crystal	space group	system	functional	remark	distance from B to its nearest atom (in the bulk, charge +1) [Å]	Löwdin charge of B (in the bulk, charge +1) [e]
cubic Si	Fd-3m, No. 227	interstitial boron atom at a pure-edge Lomer dislocation, Burgers vector 1/2⟨110⟩, line along ⟨110⟩, glide plane (001), core structure: 5/7 ring, one defect per 15.4 Å of line	r²SCAN	the crystal between the cell's cores is strongly sheared	2.02	-0.68